Computed values

Task: estimate the PBEsol result for the neutral v_Zn defect (site 6 of 7) in Zn7S2Te5 [R3m, rhombohedral] (42-atom supercell) (remark: doubtful).
Answer: total magnetic moment per cell 0.418 μ_B and largest local spin magnetic moment μ_spin 0.064 μ_B

Task: estimate the HSE06 result for CoCs2Se2F [P-3m1, trigonal].
Answer: computed band gap 1.82 eV

Q: What does PBEsol give for InRh5Ta4(110) [P4/mmm, tetragonal] (slab thickness = 4.1 Å)?
A: The surface energy σ is 2.44 J/m².

Task: estimate the r2SCAN+D3(BJ) result for Ga6S6TeSe2 [C2/m].
Answer: computed band gap 0.00 eV

Task: estimate the BEEF-vdW result for the Si_Ge defect (next to 6 Fe and 3 Mn) in FeMnGe [P31m, trigonal] (1 in every 9 substituted).
Answer: mean density of states in a window of roughly ±0.4 eV centred on EF 0.751 states/eV per atom, spin polarization P close to the Fermi level -32.44 %, total magnetic moment per cell 42.92 μ_B and largest local spin magnetic moment μ_spin 3.072 μ_B

Task: estimate the PBEsol result for a neutral Mg vacancy (next to 3 S and 1 Te) in Mg2STe [R3m] (64-atom cell, from the pure elements).
Answer: formation energy 4.06 eV

Q: What does HSE06 give for Ni3RhSi2 [Pmc21, orthorhombic] (remark: doubtful: it includes the strain energy of another functional's geometry)?
A: The enthalpy of formation is -0.73 eV atom⁻¹.

Q: What does HSE06 give for Ag2SrTe2 [C2/c, monoclinic]?
A: The enthalpy of formation is -0.83 eV atom⁻¹.